DFT results

r²SCAN+rVV10//rev-vdW-DF2 run on the reaction SiH3CH3* → CH3* + SiH3* on Co/Si-terminated CoSi(100) precovered with 1.9 (Cp) per nm², 1.56 nm² cell (remark: the same calculation in rev-vdW-DF2 missed its lab check on clean surfaces' barriers; the slab's lower magnetic state isn't used) finished: activation energy of the reverse reaction from the separately adsorbed products = 1.33 eV, apparent activation energy relative to the gas-phase reactant = -0.29 eV
RPBE//rev-vdW-DF2 run on splitting of surface-bound SiH₂Cl₂ into surface-bound SiHCl₂ and H on the Ni/Si-terminated (111) face of NiSi already carrying 2.6 PF₃ adsorbates per square nanometer, in-plane cell area 1.16 nm² (remark: the barrier may be too high, as the path starts above the reactants' lowest state; the layer rearranges into a higher form than its reference, and a lower one may exist) finished: activation energy of the reverse reaction from the separately adsorbed products = 2.10 eV, apparent activation energy relative to the gas-phase reactant = 1.61 eV
rev-vdW-DF2 run on the reaction CH3OH* + Cl* → CH3O* + HCl* on Mo(110) precovered with 5.3 Cl per nm², 1.12 nm² cell (remark: this method missed its lab check on clean surfaces' barriers; an adsorbed state may be short-lived; the layer rearranges into a higher form than its reference, and a lower one may exist) finished: activation energy of the reverse reaction from the separately adsorbed products = 0.23 eV